DD-PBE0 predicts that substitutional F at the O site in a-InGaZnO with In:Ga:Zn = 1:1:2 (at a host O position coordinated by In (2.04 Å), Zn (2.07 Å), Zn (2.10 Å), In (2.17 Å) before substitution, with the Fermi level at the conduction band bottom and ½F2, ½O2 as references) (remark: a learned potential made the glass; not checked against measurements; one site in one model) has a defect formation energy, q = +1 of -0.85 eV.

rev-vdW-DF2 predicts that Al(N(CH3)2)2 adsorbed on Al/Cu-terminated θ-CuAl2(101) (remark: this method missed its lab check) has a ΔE_f [Al(s), CH4(g), NH3(g), H2(g) reference] of 1.73 eV.

optB88-vdW//rev-vdW-DF2 gives CHOH on Ir(111) with 5.8 preadsorbed CH3C per nm² (periodic surface cell of 1.03 square nanometres) (remark: the same calculation in rev-vdW-DF2 missed its lab check on clean surfaces) a formation energy relative to CH4(g), H2O(g) and H2(g) of 1.20 eV and a change in adsorption energy relative to the clean surface (positive = weaker binding) of 0.28 eV.

r2SCAN+rVV10//rev-vdW-DF2 predicts that SiH3 adsorbed on Ni/Si-terminated NiSi(111) precovered with 1.9 Me-amd per nm² (1.54 nm² cell, Me-amd: N,N'-dimethylacetamidinate) (remark: the same calculation in rev-vdW-DF2 missed its lab check on clean surfaces; the layer rearranges into a higher form than its reference, and a lower one may exist; the search may have missed a lower arrangement of the layer) has a formation energy ΔE_f with respect to gaseous SiH4 and H2 of -0.63 eV.

DFT-HSE06 gives an oxygen vacancy (V_O) in the vicinity of the β-Ga2O3(010)/amorphous SiO2 interface (5.8 Å into the amorphous SiO2 from interface 1, at a site bonded to 2 Si, Fermi level at the VBM of β-Ga2O3, against O2 molecules) (remark: one site in one model; not checked against measurements) a formation energy (q = +1) of 3.68 eV and a formation energy (q = 0) of 5.42 eV.

r2SCAN+rVV10//rev-vdW-DF2 gives CHCHCCC on Co/Si-terminated CoSi2(110) (remark: the same calculation in rev-vdW-DF2 missed its lab check) a formation energy ΔE_f with respect to gaseous CH4 and H2 of 6.71 eV.

r2SCAN+rVV10//rev-vdW-DF2 gives single H atom on RuSi (CsCl type) (110) terminated by both Ru and Si, with 5.1 preadsorbed I per nm² (periodic surface cell of 0.97 square nanometres) (remark: the same calculation in rev-vdW-DF2 missed its lab check on clean surfaces; the layer rearranges into a higher form than its reference, and a lower one may exist) a formation energy referenced to gas-phase H2 of 0.12 eV and a change in adsorption energy relative to the clean surface (positive = weaker binding) of 0.40 eV.

DFT-HSE06 gives O-vacancy defect in a-In-Ga-Zn-O of metal composition In:Ga:Zn = 10:1:1 (atomic) (O environment 2In + 1Zn, 4-site mean, E_F at the conduction band edge, with respect to ½O2) (remark: a learned potential made the glass; not checked against measurements) a defect formation energy, q = +2 of 2.12 eV.

HISS gives the Cl_O defect in a-Ga-Zn-O (Ga/Zn = 5/1) (O site with O–Ga bonds of 1.79, 1.88 and 1.91 Å before defect formation, ε_F at the CBM, μ = ½E(Cl2) and ½E(O2)) (remark: a learned potential made the glass; not checked against measurements; one site in one model) a defect formation energy, q = +1 of 3.87 eV.

HISS predicts that interstitial hydrogen near the interface between amorphous La2O3 and the underlying amorphous SiO2 (1.6 Å from interface 2 inside amorphous La2O3, coordinated by 1 La + 1 O in the +1 charge state and by 3 La in the -1 state, Fermi level at the a-La2O3 valence-band maximum, isolated H2 molecule as reference) (remark: one site in one model; the H stays a proton, with its electrons on the stack's own atoms; not checked against measurements) has a formation energy (q = 0) of 0.75 eV.

RPBE//rev-vdW-DF2 gives CCHCC adsorbed on the Al/Ir-terminated (110) surface of IrAl precovered with Al at 15.6 nm⁻² (periodic surface cell of 1.02 square nanometres) (remark: the same calculation in rev-vdW-DF2 missed its lab check on clean surfaces; an adsorbed state may be short-lived) a formation energy ΔE_f with respect to gaseous CH4 and H2 of 7.47 eV and a change in adsorption energy relative to the clean surface (positive = weaker binding) of -0.25 eV.

rev-vdW-DF2 predicts that SiClF2 adsorbed on Si/Ti-terminated Ti5Si3(0001) (remark: this method missed its lab check; the program warned about an electronic state) has a formation energy referenced to gas-phase HF, SiH4, HCl and H2 of -5.32 eV.